Simulation summary

HSE06 on r2SCAN geometries gives an O atom (bonded to 3 Ga; 3.29 Å from the defect) at an O vacancy (charge 0; the missing O was bonded to 3 Ga; nearest metals Ga at 1.6 Å, Ga at 1.7 Å, Ga at 1.8 Å, Ga at 3.2 Å and Ga at 3.4 Å) in amorphous Ga2O3 (remark: such values missed their lab check; a learned potential made the glass) a ¹⁷O C_Q of 4.73 MHz.

r2SCAN+rVV10 predicts that Ti(OiPr)4 adsorbed on fluorinated monoclinic ZrO2(-111), with 18.0 F per nm² (non-dissociative adsorption, θ = 0.56 nm⁻²) (remark: not checked against measurements; the surface is metastable, as it has a lower form; a bond of the surface opens) has an adsorption energy E_ads (negative = exothermic) of -2.40 eV.